We ran DFT-LDA on the (11-20) facet of KLiS [P63/mmc] (10.4 Å film) (remark: doubtful: it includes the strain energy of another functional's geometry) and found that its surface energy is 0.59 J/m2.
We ran HISS+SOC on BiSbSe2Te [P21/m] (remark: doubtful) and found that its hole mass (harmonic mean over directions) is 0.317 m_e.
When the (11-20) surface of Rb2LiCoCl6 [P-3m1] (6.8 Å film) is calculated with HSE06 hybrid DFT, the ionization energy is 7.44 eV.
When Cd(Na) in Cl6MnNaTl2 [I4/m] (1 in 5) is calculated with r2SCAN meta-GGA, the lattice constant a is 6.975 Å, the lattice constant c is 10.63 Å, the mean distance from the doped site to its 6 nearest neighbours is 2.618 Å and the change in volume per atom is 0.255 %.
When the (010) facet of As4BGa2In [Cm] (3.9 Å film) is calculated with DFT-LDA (remark: doubtful: it includes the strain energy of another functional's geometry), the surface energy is 0.57 J/m2.
We ran BLYP on Mo7N8Ti [P-6m2] and found that its density of states within about 0.4 eV of the Fermi level is 0.425 states/eV per atom.
When Hf(Ir) in alpha-IrLi2O3 [C2/m] (1 in 6) is calculated with DFT (PBEsol), the density of states within about 0.4 eV of the Fermi level is 0.360 states/eV per atom.
When Cu(Sn) in hexagonal SnTi3 (1 in 6) is calculated with DFT (PBEsol), the substitution energy is 1.58 eV.
When InMn7Ti [Imm2] is calculated with MACE-MPA-0 (machine-learned potential) (remark: doubtful: it relaxed to a cell whose proportions differ from the given one's by over 8%), the transverse speed of sound in a polycrystal is 2.636 km/s and the elastic Debye temperature is 377.4 K.
We ran SevenNet-0 (machine-learned potential) on CuGaHg2Te4 [I-42m] and found that its formation energy is -0.24 eV/atom.
When neutral Pd(Fe) (next to 2 Fe, 4 Ni, 4 Pd and 2 Pt) in Fe3Ni2Pd2Pt [Cm] (32-atom cell, from the pure elements) is calculated with SevenNet-0 (machine-learned potential), the formation energy is 0.40 eV.
When In(Fe) in FeO6Rb2Se2 [R-3m] (1 in 4) is calculated with M08-HX (remark: doubtful), the theoretical widest gap near the Fermi level is 5.254 eV.
We ran r2SCAN meta-GGA on Cu(Ga) in Ga4Mg2Zn3 [Fmmm] (1 in 16) and found that its density of states within about 0.4 eV of the Fermi level is 0.307 states/eV per atom.
We ran optPBE-vdW on the (010) facet of AsMgPSn [Cc] (4.2 Å film) and found that its electron affinity is 4.26 eV.
We ran HSE06 hybrid DFT on Mo substituting for In (11-fold site) in Pd2In3 [P-3m1] (1 in 18) (remark: doubtful: it includes the strain energy of another functional's geometry) and found that its substitution energy is 2.65 eV.
When Ge5Sb3 [Pm-3m] is calculated with DFT-LDA, the volume is 22.1 Å³/atom.
We ran HSE06+D3(BJ) on NiSe [R-3m] (remark: doubtful: it includes the strain energy of another functional's geometry) and found that its formation energy is -0.20 eV/atom. Experimentally, NiSe (phase not stated) has a formation enthalpy of -74.9 kJ/mol, or -0.388 eV/atom (298 K).
We ran r2SCAN meta-GGA on CoFeSi2Sr [I-4m2] and found that its bulk modulus is 79 GPa.
When neutral Mn(i) in I4Mn [P-1] (30-atom cell) is calculated with rVV10, the net spin moment of the cell is 25 μB and the largest spin moment on one atom is 4.053 μB.
We ran r2SCAN meta-GGA on Ti5MoC4Si2 [P3m1] and found that its lattice constant a is 3.069 Å and its lattice constant c is 17.54 Å.
We ran DFT (PBEsol) on the (001) facet of PuSi [Pnma] (11.2 Å film) and found that its surface energy is 1.48 J/m2.
We ran MS-PBEl on neutral Co(Ta) (site 2 of 2) in ordered Ta0.75Nb0.25Co3 [P-6m2] (48-atom cell, from the pure elements) (remark: doubtful: it includes the strain energy of another functional's geometry) and found that its formation energy is 1.81 eV.
We ran WC on F(O) in NbO [Pm-3m] (1 in 12) and found that its density of states within about 0.4 eV of the Fermi level is 0.486 states/eV per atom.
When Co11Cu3 [P-6m2] is calculated with HSE06 hybrid DFT, the density of states within about 0.4 eV of the Fermi level is 0.333 states/eV per atom, the spin polarisation near the Fermi level is -38.92 % and the largest spin moment on one atom is 2.078 μB.
When Al2BaSi2 [I4/mmm] is calculated with DFT (PBEsol), the formation energy is -0.34 eV/atom.
We ran WC on neutral In(Pd) in Ag2AlInPd2Zr2 [P-4m2] (32-atom cell) and found that its density of states within about 0.4 eV of the Fermi level is 0.354 states/eV per atom.
When a neutral Sb-on-B antisite in GaBPSb [P3m1] (36-atom cell) is calculated with r2SCAN meta-GGA, the largest shift of a host atom is 0.521 Å.
We ran HSE06 hybrid DFT on neutral V(Pt) in Pd4PtSe8 [R-3m] (52-atom cell, from the pure elements) (remark: doubtful: it includes the strain energy of another functional's geometry) and found that its formation energy is 0.15 eV.
We ran DFT (PBEsol) on S(Cl) in a sheet of Cl2CoO8 (1 in 6) (remark: doubtful) and found that its work function is 7.15 eV.
We ran r2SCAN meta-GGA on CaCu2P2 [I4/mmm] and found that its density of states within about 0.4 eV of the Fermi level is 0.261 states/eV per atom.
When a neutral Se vacancy (next to 3 Cu and 1 Si) in Cu2SiSe3 [Imm2] (30-atom cell) is calculated with DFT (PBEsol), the density of states within about 0.4 eV of the Fermi level is 0.169 states/eV per atom.
We ran HSE12s on a (100) film of MgHfZn (about 8 Å thick, with Ca for the outermost Mg) and found that its work function is 3.28 eV.